r2SCAN meta-GGA run on Zr3WRe5 (R-3), (01-12) surface finished: γ_surf = 3.0 J/m^2
HSE06+D3 run on dicalcium silicide (Ca2Si) (P63/mmc) finished: computed band-gap energy = 0.7 eV [observed: Ca2Si (Pnma): band gap = 0.9 eV (298 K, from conductivity slope or optical absorption edge, not stated which)]
r2SCAN meta-GGA run on BIT (Bi4Ti3O12) (I-43d), neutral O vacancy defect, O-rich finished: formation enthalpy = 4.6 eV
r2SCAN+rVV10 run on CsLa3SnTe3 (P21/m) finished: shear modulus G = 21 GPa, E = 52 GPa
the study of a defect (r2SCAN, along one configuration coordinate) run on La2MgS4 (Fd-3m), substitutional Ca impurity at the La site finished: RT width of the acceptor PL band = 0.48 eV, HR factor of the defect = 29.7
r2SCAN meta-GGA run on CsCo8Ni12N4 (P4/mmm) (remark: the magnetic order is undecided) finished: largest site-resolved magnetic moment = 1.65 Bohr magnetons, saturation magnetization = 0.80 T, abs((N_↑ − N_↓)/(N_↑ + N_↓)) at EF = 84 %, energy by which FM order is favored over the best competing order = 0.0 meV per magnetic atom
r2SCAN meta-GGA run on bismuth oxysulphide (Bi2O2S) (Pnnm), neutral Bi vacancy defect finished: ΔM_tot per vacancy = 1 Bohr magnetons
r2SCAN meta-GGA run on LaAuSb(10-14) slab (P63/mmc) finished: γ_surf = 0.7 J/m^2
HSEsol run on Na2GaAlSe4 (I-42m) finished: atomic volume = 22 Å^3/atom
HSE06 hybrid DFT run on Ba3GeO5 (I4/mcm) finished: computed band-gap energy = 4.5 eV
r2SCAN meta-GGA run on MnAl2O5(10-1) slab (C2/c) finished: γ_surf = 1.4 J/m^2
r2SCAN+rVV10 run on Na17CaMg18RhBi17 (Cm) finished: atomic volume = 28 Å^3/atom
r2SCAN meta-GGA run on In2WO6 (P321) finished: computed band-gap energy = 3.2 eV
r2SCAN+U run on manganous oxide (MnO) (P63/mmc), (0001) surface plane, on: cation finished: cation-site CO adsorption energy = -0.25 eV, cation-site H2O adsorption energy = -0.50 eV, CO adsorption energy minus H2O adsorption energy on a metal/metalloid cation = 0.25 eV
r2SCAN+U run on ZnMnMo4O8 (F-43m) finished: calculated density = 6.10 g cm⁻³, decomposition energy (negative if stable) = 2 meV atom⁻¹
r2SCAN+rVV10 run on KNa2NbS4 (P-421c) finished: net spin moment = 0.0 Bohr magnetons per atom